CaGeMg (001) surface in P4/nmm, 14.6 Å thick layer; HSE12s; calculated smallest direct gap: 0.520 eV
Al$_3$As$_5$Ga$_3$N in Pm; HISS; density of states within about 0.4 eV of the Fermi level: 0.003 states/eV per atom